Computed values

Crystal; System; Theory; Remark; Energy change on moving the solute from a substitutional site in bulk Mo to the segregation site [eV]
Ar solute at the Σ11 (332)/[1-10] symmetrical tilt grain boundary of bcc Mo; substituting on the most open Mo site, one solute atom per 0.93 nm²; r²SCAN; this method missed its lab check; -1.92